hexagonal DyZn5 in P6/mmm, hexagonal by r2SCAN meta-GGA -> bulk modulus B 93 GPa
MgMnSe2 in R3m by r2SCAN+rVV10 -> bulk modulus B 53 GPa
triclinic Sb2S6O21 in P-1, triclinic by r2SCAN+rVV10 -> bulk modulus B 26 GPa
triclinic Cr3(P2O7)2 in P-1, triclinic by r2SCAN+U -> bulk modulus B 90 GPa